Calculated properties

With r²SCAN, we obtain for tetragonal Zr2Ge2PS (P4/nmm) an enthalpy of formation of -1.09 eV atom⁻¹.